CuPt-ordered InP0.5As0.5; PET-OMat-S+D3(BJ) (machine-learned potential); average volume per atom: 27 Å^3/atom